Computed values

compound & symmetry & system & functional & remark & result \\
\hline
UPdSn & P6$_{3}$/mmc & neutral Pd vacancy, periodic cell with 36 atoms & PBEsol & - & density of states within about 0.4 eV of the Fermi level 1.525 states/eV per atom; spin polarisation near the Fermi level 50.15 %; net spin moment of the cell 32.43 μB; largest spin moment on one atom 2.103 μB \\
Y$_{3}$InO & Pm-3m & substitutional Cd on the In site, on 1 of 8 sublattice sites & N12 & - & substitution energy 0.39 eV \\
Ba$_{2}$CoN$_{2}$ & - & (001) surface slab, ≈13-Å-thick layer, indices in the ordered crystal's lattice basis & r2SCAN & doubtful & work function 1.35 eV \\
Y$_{4}$S$_{3}$O$_{4}$ & Amm2 & - & r2SCAN & - & volume 16.9 Å³/atom \\
CaPtPdAl$_{2}$ & P4/nmm & neutral Al vacancy (5-fold site), periodic cell with 30 atoms & r2SCAN & - & density of states within about 0.4 eV of the Fermi level 0.420 states/eV per atom \\
(110)-oriented Hf$_{3}$GaN surface & Cmcm & d$_{slab}$ = 12.7 Å & HSE06 & - & work function 3.48 eV \\
Sc$_{8}$Si$_{3}$Te$_{4}$Se & R-3m & neutral Sc vacancy (next to 1 Se, 2 Si and 3 Te), 32-atom cell, μ$_{i}$ = μ$_{i}$(pure element) & HSE06 & doubtful: it includes the strain energy of another functional's geometry & defect formation energy 2.83 eV \\
(001)-oriented monoclinic wolframite-type CuWO$_{4}$ surface & - & d$_{slab}$ = 5.0 Å & PBEsol & not the ground state & net moment 0.17 μB/atom \\
AlB2-type ZrB$_{2}$ & - & - & PBEsol+SOC & - & density of states within about 0.4 eV of the Fermi level 0.104 states/eV per atom \\
ZrSe$_{2}$Cl$_{2}$ & - & substitutional F on the Cl site in a sheet, 25% F substitution & v2-sregTM & doubtful & ionization energy 5.94 eV \\
CoAg2Cu & R3m & - & r2SCAN+rVV10 & - & net moment 0.48 μB/atom \\
(11-20)-oriented Ni$_{3}$Cu surface & R-3m & d$_{slab}$ = 7.4 Å & WC & - & density of states within about 0.2 eV of the Fermi level 1.455 states/eV per atom; spin polarisation near the Fermi level -79.19 %; largest spin moment on one atom 0.780 μB \\
Nb$_{2}$Pd & Fmmm & substitutional Ti on the Nb site, on 1 of 18 sublattice sites & HSE06 & - & density of states within about 0.4 eV of the Fermi level 0.621 states/eV per atom \\
(110)-oriented CoGaGe surface & F-43m & d$_{slab}$ = 5.9 Å & r2SCAN & - & surface energy 1.33 J/m2 \\
Nb$_{2}$Mo$_{3}$S$_{7}$Se$_{3}$ & Cm & - & HSE06+D3(BJ) & - & density of states within about 0.4 eV of the Fermi level 0.163 states/eV per atom \\
ordered HfS$_{1.6}$Se$_{0.4}$ & - & nanosheet & HSE06 & - & electron affinity 4.87 eV \\
V2Ru2Ga & Cmcm & (001) surface, 8.3 Å film & WC & doubtful: it includes the strain energy of another functional's geometry & surface energy 2.56 J/m2 \\
SrH$_{4}$N$_{2}$ & Fddd & substitutional Lu on the Sr site, on 1 of 4 sublattice sites & MS0 & - & calculated widest gap near the Fermi level 2.900 eV; calculated gap between filled and empty levels 0.000 eV \\
In$_{2}$AlPAs$_{2}$ & P1 & substitutional Si on the Al site (next to 4 As), on 1 of 4 sublattice sites & TM & doubtful & net spin moment of the cell 0.219 μB; largest spin moment on one atom 0.029 μB \\
L10 AuCu & P4/mmm & substitutional In on the Au site, on 1 of 16 sublattice sites & PBEsol & - & substitution energy 0.01 eV \\
Ta4W3 & Fmmm & - & r2SCAN & - & volume 17.0 Å³/atom \\
Ba3FeSb2O6 & P-3m1 & (10-10) surface, 10.0 Å film & vdW-DF & not the ground state & density of states within about 0.2 eV of the Fermi level 0.278 states/eV per atom; spin polarisation near the Fermi level -69.47 %; largest spin moment on one atom 3.559 μB \\
CaMg$_{2}$LaAg$_{4}$ & R-3m & neutral La vacancy, 32-atom cell, μ$_{i}$ = μ$_{i}$(pure element) & r2SCAN+D3(BJ)+SOC & doubtful: it includes the strain energy of another functional's geometry & defect formation energy 1.80 eV \\
Zr$_{2}$Sn$_{2}$S$_{3}$Se$_{5}$ & P3m1 & substitutional Te on the Se site (site 2 of 5), on 1 of 20 sublattice sites & HSE06 & - & calculated widest gap near the Fermi level 0.631 eV; calculated gap between filled and empty levels 0.631 eV \\